DFT results

formula, symmetry, case, theory, remark, electron effective mass [mₑ]
Al6PAs3Sb2, P3m1, at 4 GPa, DFT (PBE), -, 0.17
tetragonal potassium dichloroargentate(I) (KAgCl2), "P4/mmm, tetragonal", -, DFT (PBEsol), -, 0.31
Cs2S, Pnma, -, mBJ, -, 0.66
hexagonal magnesia (MgO), "P63mc, hexagonal", -, DFT (PBE), -, 0.34
monoclinic GeSiN2O, "P21, monoclinic", -, GLLB-SC, -, 0.44
tetragonal sodium bismuth disulfide (NaBiS2), "I41/amd, tetragonal", (001) in-plane biaxial strain of +1%, rVV10, -, 0.15
rhombohedral PbAl2B2O7, "R32, rhombohedral", -, r2SCAN+rVV10, doubtful, 1.70
tetragonal ordered W0.5Mo0.5O3, "P4cc, tetragonal", uniaxially strained by -1.5% along [001], DFT (PBEsol), doubtful, 0.24